* interstitial N atom beneath the Rh(111) surface, least strongly bound atom of the N adlayer (5.3 nm⁻², 3 per cell), lowest-energy site at a depth of up to 2.15 Å, other adatoms remaining on the surface: rev-vdW-DF2 N vibrational frequency (lowest of three modes, frozen lattice) 546 cm^-1, N vibrational frequency (second highest of three modes, frozen lattice) 563 cm^-1, highest of the three vibrational frequencies of N (host atoms fixed) 768 cm^-1
* transition state for diffusion of N into the Al-terminated θ-CuAl2(001) surface, end states: most stable surface site and most stable subsurface site down to 2.15 Å, moving atom: the most weakly adsorbed of 7 N per cell (9.6 nm⁻²), others remain adsorbed: rev-vdW-DF2 (remark: the layer reconstructs the surface, and other reconstructions may be lower; a whole plane shifted sideways, so it may depend on the slab's size) lower of the two N vibrational frequencies perpendicular to the path (host atoms fixed) 307 cm^-1, higher of the two N vibrational frequencies perpendicular to the path (host atoms fixed) 664 cm^-1
* N in-diffusion saddle point at the (111)-oriented Cu surface, 2.0 N/nm², most stable surface site ↔ most stable subsurface site within the top 2.15 Å: rev-vdW-DF2 lower of the two N vibrational frequencies perpendicular to the path (host atoms fixed) 604 cm^-1, higher of the two N vibrational frequencies perpendicular to the path (host atoms fixed) 672 cm^-1
* atomic N on the Si-terminated tetragonal MoSi2(112) surface, weakest-bound N at 4.8 atoms/nm² (4/cell), most stable site, others still adsorbed: rev-vdW-DF2 N vibrational frequency (lowest of three modes, frozen lattice) 371 cm^-1, N vibrational frequency (second highest of three modes, frozen lattice) 590 cm^-1, highest of the three vibrational frequencies of N (host atoms fixed) 641 cm^-1
* N at a subsurface interstitial site of the Al/Sc-terminated Al3Sc(111) surface, least strongly bound atom of the N adlayer (4.6 nm⁻², 4 per cell), lowest-energy site at a depth of up to 2.15 Å, other adatoms remaining on the surface: rev-vdW-DF2 N vibrational frequency (lowest of three modes, frozen lattice) 483 cm^-1, N vibrational frequency (second highest of three modes, frozen lattice) 504 cm^-1, highest of the three vibrational frequencies of N (host atoms fixed) 521 cm^-1
* interstitial N atom beneath the Ir(111) surface, least strongly bound atom of the N adlayer (10.3 nm⁻², 6 per cell), lowest-energy site at a depth of up to 2.15 Å, other adatoms remaining on the surface: rev-vdW-DF2 N vibrational frequency (lowest of three modes, frozen lattice) 635 cm^-1, N vibrational frequency (second highest of three modes, frozen lattice) 646 cm^-1, highest of the three vibrational frequencies of N (host atoms fixed) 714 cm^-1
* additional N atom in a-TaN, in one cell, at the most stable site, with nearby atoms Ta 2.05, Ta 2.07, Ta 2.16, Ta 2.22, Ta 2.34 Å away: DFT-r2SCAN (remark: a most stable site has a host atom moved to another place, and a lower one may have been missed; a learned potential made the glass) N vibrational frequency (frozen host, lowest of three modes) 495 cm^-1, second-highest of the three vibrational frequencies of N in the frozen host 540 cm^-1, highest of the three N vibrational frequencies with host atoms fixed 603 cm^-1
* Si-terminated ZrSi2(021) with N at the transition state for inward diffusion, axes c < a < b, 1.6 N atoms/nm², between its most stable site up to 2.58 Å deep and that 2.58 to 5.16 Å deep: rev-vdW-DF2 lower of the two N vibrational frequencies perpendicular to the path (host atoms fixed) 428 cm^-1, higher of the two N vibrational frequencies perpendicular to the path (host atoms fixed) 684 cm^-1
* interstitial N atom beneath the Ru(0001) surface, 1.7 nitrogen atoms per nm², in the most stable of the sites lying up to 2.15 Å under the surface: rev-vdW-DF2 N vibrational frequency (lowest of three modes, frozen lattice) 563 cm^-1, N vibrational frequency (second highest of three modes, frozen lattice) 565 cm^-1, highest of the three vibrational frequencies of N (host atoms fixed) 815 cm^-1
* additional N atom in a-Ti42Si8N50, individual cell, minimum-energy site, local environment: Ti at 2.00, 2.02, 2.05, 2.12 Å: DFT-r2SCAN (remark: a most stable site has a host atom moved to another place, and a lower one may have been missed; a learned potential made the glass) N vibrational frequency (frozen host, lowest of three modes) 380 cm^-1, second-highest of the three vibrational frequencies of N in the frozen host 507 cm^-1, highest of the three N vibrational frequencies with host atoms fixed 540 cm^-1
* N at a subsurface interstitial site of the Ni/Si-terminated NiSi(111) surface, axes b < a < c, 1.3 N atoms/nm², most stable site 2.15 to 4.3 Å deep: rev-vdW-DF2 N vibrational frequency (lowest of three modes, frozen lattice) 416 cm^-1, N vibrational frequency (second highest of three modes, frozen lattice) 512 cm^-1, highest of the three vibrational frequencies of N (host atoms fixed) 684 cm^-1
* atomic N on the Si-terminated C54-TiSi2(111) surface, axes a < b < c, 1.5 N atoms/nm², most stable site: rev-vdW-DF2 (remark: the clean surface is partly reconstructed) N vibrational frequency (lowest of three modes, frozen lattice) 318 cm^-1, N vibrational frequency (second highest of three modes, frozen lattice) 407 cm^-1, highest of the three vibrational frequencies of N (host atoms fixed) 767 cm^-1